Calculated properties

## a Si vacancy with N in place of C beside it near the interface of nitrided SiO2 on the polar faces of 4H-SiC, 3.2 Å into the 4H-SiC from interface 1, the Si face, (0001), of 4H-SiC against nitrided SiO2
hybrid DFT (HSE06) results
remark: one site in one model; the defect moves or rebonds away from this site; its rebonding leaves an atom further out short of a bond; this method missed its lab check
Fermi contact term of the C-13 hyperfine interaction on the highest-spin-density atom, charge state +2: 165.8 MHz